Task: estimate the r²SCAN+rVV10 result for Ba₂Sn₃Bi₂ [C2/m].
Answer: avg. Bader charge (Ba) 1.24 e, avg. Bader charge (Sn) -0.35 e and avg. Bader charge (Bi) -0.71 e

Task: estimate the r2SCAN result for AgZnGaS3 [Cm].
Answer: energy separation ΔE to the next valence band 0.49 eV

Q: What does r²SCAN+rVV10 shifted to the HSE06 gap give for KNa2AuS2 [Pnnm]?
A: The static index of refraction (electronic only) is 2.06, the ε_inf is 4.24, the refractive index at 589 nm is 2.15, the birefringence Δn at long wavelengths is 0.269, the refractive-index anisotropy at 589 nm is 0.312 and the constringence is 16.

Task: estimate the r2SCAN result for ScHf₃V₈ [Cm].
Answer: average Bader volume per Sc atom 11.7 Å^3, average Bader volume per Hf atom 17.3 Å^3 and average Bader volume per V atom 17.6 Å^3

Q: What does r2SCAN give for Na₆PtGe₂ [R3̄m]?
A: The Vzz at the Ge nucleus is -15.3 ×10²¹ V/m², the asymmetry parameter of the electric field gradient at Ge is 0.00, the absolute value of the nuclear quadrupole coupling constant of germanium is 72.7 MHz and the max. NQR freq. (Ge) is 12.1 MHz.

Task: estimate the r²SCAN+SOC result for C₉H₁₁N₃O₂ [Cc].
Answer: valence-band spin splitting 0.00 meV and conduction band spin-splitting energy 0.00 meV

Task: estimate the r²SCAN+rVV10 result for PbAtBr₂ [C2/m].
Answer: average Bader volume per Pb atom 25.1 Å^3, average Bader volume per At atom 49.6 Å^3 and average Bader volume per Br atom 38.2 Å^3

Task: estimate the r²SCAN+rVV10 result for the 121Sb Mössbauer spectrum of PuCdSb2 [P4/nmm].
Answer: average Mössbauer isomer shift (IS) referenced to InSb -0.69 mm/s